First-principles data

formula, symmetry, case, observed, functional, computed bandgap energy [eV]
InGaAs2, P3m1, on the lattice of InGaP2, "Ga0.5In0.5As (alloy, F-43m): band gap = 0.72 eV (polycrystal, 300 K, direct, n = 5e16 to 2.5e18 cm-3, photoconductivity)", DFT-HSE06, 1.0